{"compound": "HCl-mediated splitting of the Ti–O bond in the Ti(OSiH3)2(OH)-OSiH3 cluster model of titanium silicate in aqueous media", "system": "via initial addition of the incoming ligand to the metal, 1 M etchant as a preformed complex, 3 added explicit waters", "method": "ωB97M-V/SMD//B3LYP-D4", "remark": "this method missed its lab check; includes the metal's uptake of water; the metal may hold too few waters; forms with a further bridge, which can be much lower, were left out", "Gibbs free energy of the reactant complex relative to the separated reactants at 25 °C [kJ/mol]": -25.7, "ΔG of TS1 for Ti-Cl bond formation at 25 °C with respect to the separate reactants [kJ/mol]": 23.9, "ΔG(INT) relative to isolated reactants (bond unbroken, new metal-bound group other than H₂O, T = 25 °C) [kJ/mol]": -3.2, "Gibbs energy at 25 °C of the second transition state, where the titanium–oxygen bond breaks, referenced to infinitely separated reactants [kJ/mol]": 28.7, "Gibbs free energy of the product complex relative to the separated reactants at 25 °C [kJ/mol]": 4.0}
{"compound": "the aqueous cleavage of the Si-N bond of Si(NH2)(OH)2-NH2 (a cluster model of silicon nitride) by H3PO4 with H3O⁺", "system": "3 further explicit waters, etchant at 1 mol/L, its parts already together, associative path", "method": "ωB97M-V/SMD//B3LYP-D4", "remark": "this method missed its lab check", "Gibbs free energy of the reactant complex relative to the separated reactants at 25 °C [kJ/mol]": -12.9, "ΔG of TS1 for Si-O bond formation at 25 °C with respect to the separate reactants [kJ/mol]": -12.1, "free energy of the adduct intermediate relative to the isolated reactants at 25 °C [kJ/mol]": -85.1, "G(TS2) − G(separated reactants) for Si–N bond breaking with H transfer at 25 °C [kJ/mol]": -51.1, "Gibbs free energy of the product complex relative to the separated reactants at 25 °C [kJ/mol]": -129.4}
{"compound": "the aqueous oxidation of the Si-Ge bond of Si(GeH3)(OH)2-GeH3 (a cluster model of SiGe) by H2O2", "system": "4 further explicit waters, etchant at 1 mol/L, multistep oxidation", "method": "ωB97M-V/C-PCM//B3LYP-D4", "remark": "this method missed its lab check", "Gibbs free energy of the reactant complex relative to the separated reactants at 25 °C [kJ/mol]": 14.3, "ΔG‡(TS1) vs. separated reactants (Si–O formation + H transfer, 25 °C) [kJ/mol]": 70.1, "free energy of the adduct intermediate relative to the isolated reactants at 25 °C [kJ/mol]": 67.7, "Gibbs energy of the second transition state relative to the separated reactants, Ge-O forms, Si-Ge breaks, O-O breaks and 2 H transfers, 25 °C [kJ/mol]": 83.3, "Gibbs free energy of the product complex relative to the separated reactants at 25 °C [kJ/mol]": -455.7}
{"compound": "Hf–O bond cleavage in Hf(OH)3-OHf(OH)3 (a cluster model of HfO2) by HF in aqueous solution", "system": "2 additional explicit H₂O, etchant at 1 mol L⁻¹, path starting with binding of the new group at the metal center", "method": "LC-ωPBE-D3(BJ)/SMD//B3LYP-D4", "remark": "this method missed its lab check; includes the metal's uptake of water; the metal may hold too few waters; forms with a further bridge, which can be much lower, were left out", "Gibbs free energy of the reactant complex relative to the separated reactants at 25 °C [kJ/mol]": -54.0, "ΔG‡(TS1) vs. separated reactants (Hf–F formation + H transfer, 25 °C) [kJ/mol]": -36.2, "ΔG(INT) relative to isolated reactants (bond unbroken, new metal-bound group other than H₂O, T = 25 °C) [kJ/mol]": -121.4, "Gibbs energy at 25 °C of the second transition state, where the hafnium–oxygen bond breaks, referenced to infinitely separated reactants [kJ/mol]": -69.9, "Gibbs free energy of the product complex relative to the separated reactants at 25 °C [kJ/mol]": -72.6}
{"compound": "hydrolytic ring opening of the silicon nitride model cluster Si(NH2)2NH(SiH2NH)3 at the Si–N bond of Si(NH2)2-NH with H3PO4 assistance in aqueous solution", "system": "1 M etchant, 3 more waters treated explicitly, associative channel", "method": "ωB97M-V/SMD//B3LYP-D4", "remark": "this method missed its lab check", "Gibbs free energy of the reactant complex relative to the separated reactants at 25 °C [kJ/mol]": -7.8, "ΔG of TS1 for Si-O bond formation at 25 °C with respect to the separate reactants [kJ/mol]": 21.8, "free-energy difference at 25 °C (first intermediate, an adduct, minus separated reactants) [kJ/mol]": -30.1, "ΔG‡ of TS2 (2 H transfers) measured from the separated reactants at 25 °C [kJ/mol]": -16.2, "relative free energy at 25 °C of the adduct formed as the second intermediate, with the sum of the isolated reactants set to zero [kJ/mol]": -49.3, "ΔG(TS3, Si–O formation) vs. separated reactants at 25 °C [kJ/mol]": -5.4}
{"compound": "H3O⁺-assisted cleavage of the Ge–Si bond by HF in water for the Ge(OH)3-SiH3 cluster model of SiGe", "system": "associative mechanism, 3 additional explicit waters, preformed etchant complex at 1 mol/L", "method": "ωB97M-V/SMD//B3LYP-D4", "remark": "this method missed its lab check", "Gibbs free energy of the reactant complex relative to the separated reactants at 25 °C [kJ/mol]": 15.2, "G_rel of the 1st TS (Ge–F formation with 2-fold H transfer, 25 °C, separated reactants as reference) [kJ/mol]": 30.0, "free energy of the adduct intermediate relative to the isolated reactants at 25 °C [kJ/mol]": 6.7, "G_rel of the second TS (Ge–Si bond rupture with 3 H transfers, 25 °C, isolated reactants = 0) [kJ/mol]": 193.7, "Gibbs free energy of the product complex relative to the separated reactants at 25 °C [kJ/mol]": -2.4}
{"compound": "Si–O bond cleavage in SiF3-OSiH3 (a cluster model of SiO2) by HF in aqueous solution", "system": "1 explicit waters beyond the reactants, c(etchant) = 1 mol/L, associative", "method": "DLPNO-CCSD(T)/CBS//B3LYP-D4 plus ωB97M-V/SMD solvation", "remark": "this method missed its lab check", "Gibbs free energy of the reactant complex relative to the separated reactants at 25 °C [kJ/mol]": 23.4, "ΔG‡(TS1) vs. separated reactants (Si–F formation + H transfer, 25 °C) [kJ/mol]": 43.9, "free-energy difference at 25 °C (first intermediate, an adduct, minus separated reactants) [kJ/mol]": 38.6, "ΔG(separated reactants → TS2) at 25 °C (H transfer) [kJ/mol]": 68.1, "Gibbs free energy of the product complex relative to the separated reactants at 25 °C [kJ/mol]": 25.7}
{"compound": "Ge–O bond cleavage in Ge(OH)3-OGe(OH)3 (a cluster model of GeO2) by HF in aqueous solution", "system": "1 M etchant, 4 more waters treated explicitly, associative channel", "method": "r2SCAN-D4/SMD//B3LYP-D4", "remark": "this method missed its lab check", "Gibbs free energy of the reactant complex relative to the separated reactants at 25 °C [kJ/mol]": 1.5, "ΔG of TS1 for Ge-F bond formation at 25 °C with respect to the separate reactants [kJ/mol]": 17.9, "free energy of the adduct intermediate relative to the isolated reactants at 25 °C [kJ/mol]": -2.0, "G(TS2) − G(separated reactants) for Ge–O bond breaking with H transfer at 25 °C [kJ/mol]": 22.2, "Gibbs free energy of the product complex relative to the separated reactants at 25 °C [kJ/mol]": 2.8}
{"compound": "the aqueous cleavage of the Ta-O bond of TaO(OH)2-OTaO(OH)2 (a cluster model of Ta2O5) by OH⁻", "system": "4 further explicit waters, etchant at 1 mol/L, hydrolysis", "method": "ωB97M-V/SMD//B3LYP-D4", "remark": "this method missed its lab check; includes the metal's uptake of water; the metal may hold too few waters; forms with a further bridge, which can be much lower, were left out", "Gibbs free energy of the reactant complex relative to the separated reactants at 25 °C [kJ/mol]": -151.1, "Gibbs energy of activation Δ‡G from separated reactants (tantalum–oxygen bond cleavage, T = 25 °C) [kJ/mol]": -94.4, "Gibbs free energy of the product complex relative to the separated reactants at 25 °C [kJ/mol]": -118.3}
{"compound": "acid-hydrolytic Si-H bond rupture in the Si(GeH3)3-H cluster of SiGe with H3O⁺ in water", "system": "extra explicit H2O: 3, etchant: 1 mol/L, pathway: direct, no adduct", "method": "ωB97M-V/SMD//B3LYP-D4", "remark": "this method missed its lab check; probably too high, as the hydronium must stay beside the bond", "Gibbs free energy of the reactant complex relative to the separated reactants at 25 °C [kJ/mol]": 36.0, "relative Gibbs free energy of the TS for Si–O formation, Si–H cleavage and 3 H transfers at 25 °C (separated reactants = 0) [kJ/mol]": 141.1, "Gibbs free energy of the product complex relative to the separated reactants at 25 °C [kJ/mol]": 1.9}
{"compound": "Si–O bond cleavage in Si(OH)2F-OSi(OH)3 (a cluster model of SiO2) by HF in aqueous solution", "system": "1 M etchant, 4 more waters treated explicitly, associative channel", "method": "PBE0-D3(BJ)/SMD//B3LYP-D4", "remark": "this method missed its lab check", "Gibbs free energy of the reactant complex relative to the separated reactants at 25 °C [kJ/mol]": 4.4, "ΔG of TS1 for Si-F bond formation at 25 °C with respect to the separate reactants [kJ/mol]": 36.6, "free-energy difference at 25 °C (first intermediate, an adduct, minus separated reactants) [kJ/mol]": 16.2, "ΔG(separated reactants → TS2) at 25 °C (H transfer) [kJ/mol]": 36.0, "relative free energy at 25 °C of the adduct formed as the second intermediate, with the sum of the isolated reactants set to zero [kJ/mol]": 35.1, "free energy at 25 °C of the third activated complex (cleavage of the Si-O bond) with the separated reactants taken as zero [kJ/mol]": 42.5}
{"compound": "water attack on cluster-modeled SiO2 (Si(OH)2F-OSiH3) with Si-O bond rupture in aqueous solution", "system": "in neat water with 6 additional explicit waters, associative route", "method": "ωB97M-V/C-PCM//B3LYP-D4", "remark": "this method missed its lab check", "Gibbs free energy of the reactant complex relative to the separated reactants at 25 °C [kJ/mol]": 12.2, "ΔG of TS1 for Si-O bond formation at 25 °C with respect to the separate reactants [kJ/mol]": 40.5, "free-energy difference at 25 °C (first intermediate, an adduct, minus separated reactants) [kJ/mol]": 35.6, "relative free energy at 25 °C of the adduct formed as the second intermediate, with the sum of the isolated reactants set to zero [kJ/mol]": 54.8, "Gibbs energy of the third reaction intermediate (adduct) minus the summed Gibbs energies of the individual reactants at 25 °C [kJ/mol]": 48.6, "Gibbs free energy of the product complex relative to the separated reactants at 25 °C [kJ/mol]": 25.3}